## SeZn, tungsten substituting for zinc
r²SCAN results
remark: this charge state isn't settled
Bader charge of the W atom in charge state +1: 1.20 e
Bader charge of the W atom in charge state 0: 0.96 e

## GaSb, tungsten interstitial
r2SCAN+rVV10 results
Bader charge of the W atom in charge state +1: 0.33 e
Bader charge of the W atom in charge state 0: 0.29 e

## CuAu-ordered Ga₀.₅Al₀.₅As, tungsten substituting for gallium, atomically ordered alloy
r²SCAN results
Bader charge of the W atom in charge state +1: 1.00 e

## tungsten ad-atom on a single freestanding sheet of 2H-phase MoSe₂
HSE results
remark: the same atoms are lower as another defect; such sites, shapes and spins missed their lab check
q_Bader(W), charge state -1: 0.79 e

## α-AlF₃ (R3̄c, no. 167), tungsten interstitial
r²SCAN results
remark: this charge state isn't settled
Bader charge of the W atom in charge state +5: 3.15 e
Bader charge of the W atom in charge state +4: 2.71 e
Bader charge of the W atom in charge state +3: 2.18 e
Bader charge of the W atom in charge state +2: 1.51 e
Bader charge of the W atom in charge state +1: 0.90 e
Bader charge of the W atom in charge state 0: 0.29 e